Computed values

Zn-doped GaAs (10^16.8 cm⁻³) grown at 760 °C with an anion share of 0.5
functional: HSE (33% exact exchange) defect energies in mass action
remark: an upper limit
decimal logarithm of the compensation charge density in cm⁻³: 12

Ge grown at 600 °C and doped with B to 10^20.12 cm⁻³
functional: r2SCAN
remark: an upper limit
decimal logarithm of the compensation charge density in cm⁻³: 12